Calculated properties

optB88-vdW//r2SCAN+rVV10 run on amorphous Ta2O5 with 4.7 OH per nm², carrying the product of O-H* + Mo(PhEt)2 → O-Mo(PhEt)(PhEt·H)*, H2 adsorbed, 1.27 nm² cell (remark: not checked against measurements; includes a rearrangement of the surface; one patch of a glass that a learned potential made; the precursor's own reaction is doubtful; the slab has a lower form) finished: adsorption energy for molecular (undissociated) adsorption, negative if favourable = -0.25 eV
transition-state theory on rev-vdW-DF2//r2SCAN+rVV10 run on clean W(110), reaction C5H15N2Si* → CH3* + C4H12N2Si* at a full inhibitor layer of tris(dimethylamino)(methyl)silane (bound by SiMe(NMe2)3 → SiC5H15N2* + C2H6N*; 1.3 per nm²), 1.48 nm² cell (remark: r2SCAN+rVV10 missed its lab check on layers' densities and losses; a higher saddle may lie on the way; the products may lie far above their lowest places; with estimated vibrations) finished: log10 of the backward rate constant (s⁻¹) at 250 °C = 12.3
transition-state theory on optB88-vdW//r2SCAN+rVV10 (no better than guessing on published processes) run on pristine Ru(0001) vs. pristine amorphous Al2O3, initial uptake of (1-ethyl-1,4-cyclohexadiene)(ethylbenzene)ruthenium with no inhibitor, precursor at 10 Pa (remark: r2SCAN+rVV10 missed its lab check on sticking probabilities; first steps on ideal surfaces, not a film's selectivity; one patch of a glass that a learned potential made; the limits are for a further step that takes 1 s or no time; this approach missed its lab check on selectivity; uptake on Ru(0001) may be too high; uptake on bare Al2O3 is rough) finished: lower limit of log10 of the uptake rate on Ru(0001) over that on bare Al2O3 at 250 °C = 0.0, lower limit of log10 of the uptake rate on Ru(0001) over that on bare Al2O3 at 350 °C = 0.0, upper limit of the uptake-rate contrast in decades, Ru(0001) over bare Al2O3, at 250 °C = 1.9, upper limit of the uptake-rate contrast in decades, Ru(0001) over bare Al2O3, at 350 °C = 2.0
transition-state theory on r2SCAN+rVV10 run on clean Ru(0001), reaction Ru(tmm)(CO)3 → C7H5O3Ru* + H* (by C-H scission; Ru(tmm)(CO)3 = tricarbonyl(trimethylenemethane)ruthenium) at a full inhibitor layer of butyltrihydroxysilane (bound by Si(nBu)(OH)3 → SiC4H11O3* + ½ H2; 5.1 per nm²), less one molecule per cell,, 1.57 nm² cell, gas at 10 Pa (remark: not checked against measurements; an unconfirmed saddle; the reference layer relaxed to a lower form; with estimated vibrations) finished: Arrhenius activation energy referenced to the adsorbed state at 250 °C = 1.06 eV, log₁₀ of the Arrhenius prefactor for the surface reaction starting from the adsorbed state, in s⁻¹, at 250 °C = 12.5, log10 of the forward rate constant from the adsorbed state (s⁻¹) at 250 °C = 2.2, log10 of the backward rate constant (s⁻¹) at 250 °C = 6.9, log10 of the fraction of impinging molecules that react at 250 °C = -11.1
transition-state theory on HSE06-D3(BJ)//r2SCAN+rVV10 run on clean a-HfO2 surface, reaction Ru(tmm)(CO)3 → Ru(tmm)(CO)2* + CO (Ru(tmm)(CO)3 = tricarbonyl(trimethylenemethane)ruthenium) at a full inhibitor layer of aniline (bound by aniline → C6H6N* + H*; 1.7 per nm²), less one molecule per cell,, 1.19 nm² cell, gas at 10 Pa (remark: not checked against measurements; one patch of a glass that a learned potential made; the reference layer relaxed to a lower form; with estimated vibrations) finished: Arrhenius activation energy referenced to the adsorbed state at 250 °C = 1.36 eV, log10 of the forward rate constant from the adsorbed state (s⁻¹) at 250 °C = 0.0, log10 of the backward rate constant (s⁻¹) at 250 °C = 8.7, Arrhenius activation energy for desorption of the gaseous product at 250 °C = 0.34 eV, decadic logarithm of the rate constant for release of the gaseous product from the surface in s⁻¹ at 250 °C = 11.7, log10 of the fraction of impinging molecules that react at 250 °C = -7.5
transition-state theory on r2SCAN+rVV10 run on clean Mo(110), Mo(CO)6 adsorbed on a full inhibitor layer of N,N-dimethylaniline (bound by PhNMe2 → C8H10N* + ½ H2; 2.0 per nm²), less one molecule per cell,, 1.54 nm² cell (remark: not checked against measurements; the adsorbed molecule has taken so much charge that it has all but reacted; with estimated vibrations) finished: activation energy of non-dissociative desorption at 250 °C (Arrhenius) = 5.64 eV, log10 of the frequency factor for molecular desorption in s⁻¹ at 250 °C = 20.5, log10 of the rate coefficient for molecular desorption in s⁻¹ at 150 °C = -46.7, log10 of the rate coefficient for molecular desorption in s⁻¹ at 250 °C = -33.8, log10 of the rate coefficient for molecular desorption in s⁻¹ at 350 °C = -25.1
transition-state theory on r2SCAN+rVV10 run on bare Cu(111), reaction Hf(OiPr)4 → C12H27HfO4* + H* (by C-H scission; Hf(OiPr)4 = tetraisopropoxohafnium) at a full inhibitor layer of butanethiol (bound by BuSH → C4H9S* + ½ H2; 6.1 per nm²), less one molecule per cell,, 1.48 nm² cell, gas at 10 Pa (remark: not checked against measurements; a surface atom is drawn up, over an unknown barrier; an unconfirmed saddle; with estimated vibrations) finished: log10 of the backward rate constant (s⁻¹) at 250 °C = 8.5
HSE06-D3(BJ)//r2SCAN+rVV10 run on Si(100)-2×1 fully covered by H–Si–Si–NH2 dimers with the same orientation along the row, reaction Si-H* + Ru(tmm)(CO)3 → Si-Ru(CO)3(tmm·H)* (Ru(tmm)(CO)3 = tricarbonyl(trimethylenemethane)ruthenium), 1.18 nm² cell (remark: not checked against measurements) finished: ΔE_rxn (separated reactants → adsorbed products) = -0.67 eV
r2SCAN+rVV10 run on model Ru native oxide: disordered RuO2 overlayer on Ru(0001), 3.8 OH per nm², reaction O-H* + Ti(NMe2)4 → O-Ti(NMe2)3* + HNMe2 (Ti(NMe2)4 = tetrakis(dimethylamido)titanium), 1.57 nm² cell (remark: not checked against measurements; one patch of a glass that a learned potential made) finished: ΔE_rxn (separated reactants → adsorbed products) = -3.72 eV
transition-state theory on rev-vdW-DF2//r2SCAN+rVV10 run on amorphous Si3N4 with surface densities of 4.3 NH2 and 4.3 NH per nm², HfCl4 adsorbed on a full inhibitor layer of (3-aminopropyl)triethoxysilane (bound by APTES → SiC9H22NO3* + H*; 1.7 per nm²), less one molecule per cell,, 1.16 nm² cell, gas at 10 Pa (remark: not checked against measurements; one patch of a glass that a learned potential made; the slab has a lower form; with estimated vibrations) finished: log10(equilibrium coverage) of the molecularly adsorbed species at 250 °C, as a fraction of sites and with reactions neglected = 0.0
transition-state theory on rev-vdW-DF2//r2SCAN+rVV10 run on amorphous SiO2 with 4.1 OH per nm², reaction [C8H18O3P]* + Ru(tmm)(CO)3 → [C8H18O3P]Ru(tmm)(CO)2* + CO (Ru(tmm)(CO)3 = tricarbonyl(trimethylenemethane)ruthenium) at a full inhibitor layer of octylphosphonic acid (bound by OctPO3H2 + OH* → PC8H18O3* + H2O; 4.1 per nm²), less one molecule per cell,, 1.45 nm² cell, gas at 10 Pa (remark: not checked against measurements; an unconfirmed saddle; one patch of a glass that a learned potential made; the reference layer relaxed to a lower form; the separated products may be too high; the slab has a lower form; with estimated vibrations) finished: log10(r_net / s⁻¹) per site at 150 °C, competing reactions neglected = -22.9, log10(r_net / s⁻¹) per site at 250 °C, competing reactions neglected = -18.8, log10(r_net / s⁻¹) per site at 350 °C, competing reactions neglected = -16.1
rev-vdW-DF2//r2SCAN+rVV10 run on wz-CoO(0001) with 5.7 bridging OH nm⁻², as a model of the native oxide on cobalt, HfCl4 adsorbed on a full inhibitor layer of 3-hexyne (bound by hexyne + H* → C6H11*; 2.8 per nm²), less one molecule per cell,, 1.40 nm² cell (remark: not checked against measurements; includes a rearrangement of the surface; this method nearly closes the oxide's gap) finished: adsorption energy for molecular (undissociated) adsorption, negative if favourable = -2.59 eV
transition-state theory on r2SCAN+rVV10 run on Cu2O(100) with 5.6 bridging OH per nm² (a model of copper's native oxide), carrying the product of O-H* + CoCp2 → O-Co(C5H5)* + CpH, reaction Co(C5H5)* + H2 → CoH* + CpH, 1.43 nm² cell, gas at 10 Pa (remark: not checked against measurements; a bond of the adsorbed molecule is much longer than in the gas; a spin crossing wasn't calculated; its electronic state is in doubt; the precursor's own reaction is doubtful) finished: log10(r_net / s⁻¹) per site at 150 °C, competing reactions neglected = -12.9, log10(r_net / s⁻¹) per site at 250 °C, competing reactions neglected = -9.1, log10(r_net / s⁻¹) per site at 350 °C, competing reactions neglected = -6.6, log10(r_net / s⁻¹) per site at 450 °C, competing reactions neglected = -4.8
transition-state theory on r2SCAN+rVV10 run on bare cubic TaN(100), distorted, reaction Hf(NMe2)4 → C8H23HfN4* + H* (by C-H scission, with the H going to the surface's N; Hf(NMe2)4 = tetrakis(dimethylamido)hafnium), 1.54 nm² cell, gas at 10 Pa (remark: this method missed its lab check on sticking probabilities; a structure isn't fully relaxed; includes a rearrangement of the surface; the ideal slab's distortion is peculiar to this cell; the product can fall back, so it assumes a further step that takes 1 s; with estimated vibrations) finished: log10(r_net / s⁻¹) per site at 150 °C, competing reactions neglected = -16.2, log10(r_net / s⁻¹) per site at 250 °C, competing reactions neglected = -13.5, log10(r_net / s⁻¹) per site at 350 °C, competing reactions neglected = -11.7, log10(r_net / s⁻¹) per site at 450 °C, competing reactions neglected = -10.3
transition-state theory on r2SCAN+rVV10 run on bare (100) face of TiN, reaction [C6H6N]* + ZrCl4 → Cl* + [C6H6N]ZrCl3 at a full inhibitor layer of aniline (bound by aniline → C6H6N* + ½ H2; 4.5 per nm²), 1.78 nm² cell, gas at 10 Pa (remark: not checked against measurements; from a constrained structure, not a true saddle; in the adsorbed product the ligand only bridges to the surface; the constraint may raise the top; with estimated vibrations) finished: log10 of the backward rate constant (s⁻¹) at 250 °C = 7.3
RPBE//r2SCAN+rVV10 run on clean Co(0001), reaction Ru(chd)(CO)3 → Ru(CO)3* + chd* (Ru(chd)(CO)3 = tricarbonyl(1,3-cyclohexadiene)ruthenium), 0.84 nm² cell (remark: r2SCAN+rVV10 missed its lab check on barriers; from a constrained structure, not a true saddle) finished: ΔE‡ (from the adsorbed state) = 1.09 eV, transition-state energy referenced to the reactants at infinite separation = 1.12 eV
transition-state theory on rev-vdW-DF2//r2SCAN+rVV10 run on bare NiSi(010), in the setting Pnma, whose b is the shortest axis, MoCl5 adsorbed on a full inhibitor layer of butanethiol (bound by BuSH → C4H9S* + H*; 4.4 per nm²), less one molecule per cell,, 1.13 nm² cell (remark: not checked against measurements; the reference layer relaxed to a lower form; the slab has a lower form; with estimated vibrations) finished: activation energy of non-dissociative desorption at 400 °C (Arrhenius) = 1.42 eV, log10 of the rate coefficient for molecular desorption in s⁻¹ at 250 °C = 3.8, log10 of the rate coefficient for molecular desorption in s⁻¹ at 400 °C = 6.9, log10 of the rate coefficient for molecular desorption in s⁻¹ at 550 °C = 8.8
optB88-vdW//r2SCAN+rVV10 run on amorphous TiO2 at an OH density of 4.1 nm⁻², with the O-Ru(C5H5)* product of RuCp2 + O-H* → O-Ru(C5H5)* + CpH, H2 adsorbed, 1.46 nm² cell (remark: not checked against measurements; includes a rearrangement of the surface; one patch of a glass that a learned potential made) finished: adsorption energy for molecular (undissociated) adsorption, negative if favourable = -0.31 eV
optB88-vdW//r2SCAN+rVV10 run on Ge(100)-2×1:H, with a single H on every dimer atom, reaction Ge-H* + MoOCl4 → Ge-Cl* + MoHOCl3, 1.28 nm² cell (remark: r2SCAN+rVV10 missed its lab check on barriers; an electron probably moves on adsorption) finished: ΔE‡ (from the adsorbed state) = 0.80 eV
transition-state theory on optB88-vdW//r2SCAN+rVV10 run on amorphous Al2O3 surface with an OH density of 7.2 nm⁻², reaction [C6H6N]* + WOCl4 → Cl* + [C6H6N]WOCl3 at a full inhibitor layer of aniline (bound by aniline + OH* → C6H6N* + H2O; 4.5 per nm²), less one molecule per cell,, 1.11 nm² cell, gas at 10 Pa (remark: not checked against measurements; from a constrained structure, not a true saddle; one patch of a glass that a learned potential made; the slab has a lower form; with estimated vibrations) finished: Arrhenius activation energy referenced to the adsorbed state at 400 °C = 1.02 eV, log10 of the forward rate constant from the adsorbed state (s⁻¹) at 400 °C = 5.6, log10 of the fraction of impinging molecules that react at 400 °C = -5.7
transition-state theory on HSE06-D3(BJ)//r2SCAN+rVV10 run on AlN(0001), with NH2 on three in four of the top Al atoms and NH3 on the rest, carrying the product of RuCpEt(CO)2 → Ru(C5H5)Et(CO)* + CO, reaction Ru(C5H5)Et(CO)* + H2 → RuHEt(CO)* + CpH, 1.00 nm² cell, gas at 10 Pa (remark: not checked against measurements; other bonds change too; the polar slab has an unscreened field; the precursor's own reaction is doubtful; with estimated vibrations) finished: log10(r_net / s⁻¹) per site at 150 °C, competing reactions neglected = -8.0, log10(r_net / s⁻¹) per site at 250 °C, competing reactions neglected = -5.9, log10(r_net / s⁻¹) per site at 350 °C, competing reactions neglected = -4.4, log10(r_net / s⁻¹) per site at 450 °C, competing reactions neglected = -3.4
transition-state theory on optB88-vdW//r2SCAN+rVV10 run on model native oxide of W: a-WO3, 4.1 OH nm⁻², reaction C2H5O* + H2O → EtOH + OH* at a full inhibitor layer of ethanol (bound by EtOH + OH* → C2H5O* + H2O; 3.4 per nm²), 1.46 nm² cell, gas at 10 Pa (remark: r2SCAN+rVV10 missed its lab check on layers' densities and losses; a lower path may exist; one patch of a glass that a learned potential made) finished: Arrhenius activation energy referenced to the adsorbed state at 250 °C = 1.37 eV, log10 of the forward rate constant from the adsorbed state (s⁻¹) at 250 °C = 2.0, log10 of the backward rate constant (s⁻¹) at 250 °C = 10.5, log10 of the fraction of impinging molecules that react at 250 °C = -10.1